NiTiAs [Pnma] (r2SCAN-optimized geometry with lattice parameters b < a < c) was studied in HSE06 hybrid DFT, where its ballistic conductance per area (across the (001) plane) equals 0.308 ×10¹⁵ S/m², its ballistic conductance per area (across the (100) plane) equals 0.374 ×10¹⁵ S/m², its ballistic conductance per area (across the (010) plane) equals 0.296 ×10¹⁵ S/m², its ballistic conductance per area (across the (110) plane) equals 0.315 ×10¹⁵ S/m², its ballistic conductance per area (across the (101) plane) equals 0.363 ×10¹⁵ S/m² and its ballistic conductance per area (across the (011) plane) equals 0.294 ×10¹⁵ S/m².
Zn<sub>2</sub>Lu [Imma] (relaxed using the r2SCAN functional, a the shortest axis and c the longest) was studied in r2SCAN meta-GGA, where its ballistic conductance per area (across the (111) plane) equals 0.568 ×10¹⁵ S/m².
Ru2Al3 [I4/mmm] was studied in r2SCAN meta-GGA (remark: not checked against measurements), where its ballistic conductance per area (across the (001) plane) equals 0.285 ×10¹⁵ S/m², its ballistic conductance per area (across the (100) plane) equals 0.487 ×10¹⁵ S/m², its ballistic conductance per area (across the (110) plane) equals 0.514 ×10¹⁵ S/m², its ballistic conductance per area (across the (101) plane) equals 0.480 ×10¹⁵ S/m², its ballistic conductance per area (across the (111) plane) equals 0.511 ×10¹⁵ S/m² and its ballistic conductance per area (mean over all planes) equals 0.442 ×10¹⁵ S/m².
Pt3Sb2 [Ibam] (r2SCAN structure, axes c < a < b) was studied in r2SCAN meta-GGA, where its ballistic conductance per area (across the (001) plane) equals 0.336 ×10¹⁵ S/m², its ballistic conductance per area (across the (100) plane) equals 0.276 ×10¹⁵ S/m², its ballistic conductance per area (across the (010) plane) equals 0.310 ×10¹⁵ S/m², its ballistic conductance per area (across the (110) plane) equals 0.308 ×10¹⁵ S/m², its ballistic conductance per area (across the (101) plane) equals 0.316 ×10¹⁵ S/m² and its ballistic conductance per area (across the (011) plane) equals 0.339 ×10¹⁵ S/m².
Within r2SCAN+SOC, IrNb [P4/mmm] (crystal structure from r2SCAN) (remark: the lattice has imaginary phonons at 295 K in one or more functionals) is found to have a ballistic conductance per area (across the (001) plane) of 1.08 ×10¹⁵ S/m², a ballistic conductance per area (across the (100) plane) of 1.16 ×10¹⁵ S/m², a ballistic conductance per area (across the (110) plane) of 1.30 ×10¹⁵ S/m², a ballistic conductance per area (across the (101) plane) of 1.24 ×10¹⁵ S/m² and a ballistic conductance per area (across the (111) plane) of 1.30 ×10¹⁵ S/m².
Hg<sub>3</sub>Sr [P6<sub>3</sub>/mmc] (crystal structure from r2SCAN) was studied in DFT (PBEsol), where its ballistic conductance per area (across the (0001) plane) equals 0.596 ×10¹⁵ S/m², its ballistic conductance per area (across the (10-10) plane) equals 0.494 ×10¹⁵ S/m², its ballistic conductance per area (across the (11-20) plane) equals 0.508 ×10¹⁵ S/m² and its ballistic conductance per area (across the (10-11) plane) equals 0.564 ×10¹⁵ S/m².
Re2N [P63/mmc] (r2SCAN structure) was studied in r2SCAN meta-GGA, where its ballistic conductance per area (across the (0001) plane) equals 0.580 ×10¹⁵ S/m², its ballistic conductance per area (across the (10-10) plane) equals 0.690 ×10¹⁵ S/m², its ballistic conductance per area (across the (11-20) plane) equals 0.701 ×10¹⁵ S/m² and its ballistic conductance per area (across the (10-11) plane) equals 0.707 ×10¹⁵ S/m².
Within HSE06 hybrid DFT, CaF2-type cobalt disilicide (crystal structure from r2SCAN) is found to have a ballistic conductance per area (across the (001) plane) of 0.783 ×10¹⁵ S/m², a ballistic conductance per area (across the (110) plane) of 0.801 ×10¹⁵ S/m² and a ballistic conductance per area (across the (111) plane) of 0.837 ×10¹⁵ S/m².
Al<sub>5</sub>La<sub>4</sub>Br<sub>2</sub> [Cmmm] (r²SCAN meta-GGA geometry, axes labelled b, a, c from longest to shortest) was studied in DFT (PBEsol), where its ballistic conductance per area (across the (111) plane) equals 0.203 ×10¹⁵ S/m².
Within LAK, Rh<sub>2</sub>Ta [Pnma] (r2SCAN-optimized geometry with lattice parameters b < a < c) is found to have a ballistic conductance per area (across the (111) plane) of 0.292 ×10¹⁵ S/m².
Within r2SCAN meta-GGA, Al<sub>2</sub>NiY [Cmcm] (r²SCAN meta-GGA geometry, axes labelled b, c, a from longest to shortest) is found to have a ballistic conductance per area (across the (001) plane) of 0.301 ×10¹⁵ S/m², a ballistic conductance per area (across the (100) plane) of 0.523 ×10¹⁵ S/m², a ballistic conductance per area (across the (010) plane) of 0.346 ×10¹⁵ S/m², a ballistic conductance per area (across the (110) plane) of 0.517 ×10¹⁵ S/m², a ballistic conductance per area (across the (101) plane) of 0.485 ×10¹⁵ S/m² and a ballistic conductance per area (across the (011) plane) of 0.359 ×10¹⁵ S/m².
Within r2SCAN meta-GGA, calcium (Ca) [Im-3m] (crystal structure from r2SCAN) (remark: the lattice has imaginary phonons at 295 K in one or more functionals) is found to have a ballistic conductance per area (across the (001) plane) of 0.700 ×10¹⁵ S/m², a ballistic conductance per area (across the (110) plane) of 0.683 ×10¹⁵ S/m² and a ballistic conductance per area (across the (111) plane) of 0.658 ×10¹⁵ S/m².